DFT results

Within HLE17, Mo₆Nb [#166] (+1.2% biaxial strain parallel to (0001)) is found to have an electronic DOS in a window of about ±0.2 eV centered on the Fermi energy of 0.612 states/eV per atom. Within MS-PBEl, CoTi2S4 [C2/m] is found to have an electronic DOS in a window of about ±0.2 eV centered on the Fermi energy of 0.589 states/eV per atom. Cu3Ge [Pm-3m] was studied in PBEsol+D3(BJ), where its electronic DOS in a window of about ±0.2 eV centered on the Fermi energy equals 0.295 states/eV per atom and its average Fermi velocity equals 10.12 10⁵ m/s. Within DFT-r2SCAN, MnV [#74] is found to have an electronic DOS in a window of about ±0.2 eV centered on the Fermi energy of 0.624 states/eV per atom, an average Fermi velocity of 4.504 10⁵ m/s, an arithmetic mean of the Voigt and Reuss shear moduli of 126.0 GPa, a Young's modulus (Voigt–Reuss–Hill average) of 324.4 GPa, an isotropic Poisson ratio (VRH) of 0.288 and a longitudinal wave speed c_L in a polycrystal of 7.489 km/s. Within DFT (LDA), PtRu [#123] is found to have an electronic DOS in a window of about ±0.2 eV centered on the Fermi energy of 1.315 states/eV per atom and an average Fermi velocity of 5.117 10⁵ m/s. BiIrTi₆ [#200] (P = 6 GPa) was studied in HISS, where its electronic DOS in a window of about ±0.2 eV centered on the Fermi energy equals 0.273 states/eV per atom. Ru4IrCo [P3m1] (-0.8% uniaxial strain along [11-20]) was studied in DFT-PBEsol, where its electronic DOS in a window of about ±0.2 eV centered on the Fermi energy equals 0.882 states/eV per atom, its spin polarization around the Fermi energy equals -3.72 %, its max. atomic spin moment m_s equals 1.243 μ_B, its E(ε) − E(0) equals 1.422 meV/atom and its applied uniaxial stress (σ > 0 for tension) equals -4.302 GPa. Within DFT-r2SCAN, LiYbAu2P2 [P-3m1] (on the lattice of LiYbCu2P2) is found to have an electronic DOS in a window of about ±0.2 eV centered on the Fermi energy of 0.534 states/eV per atom, an arithmetic mean of the Voigt and Reuss shear moduli of 32.50 GPa, a Young's modulus (Voigt–Reuss–Hill average) of 91.58 GPa, a single-crystal elastic constant C11 of 307.2 GPa, a single-crystal elastic constant C12 of 165.7 GPa and a single-crystal elastic constant C13 of 114.5 GPa.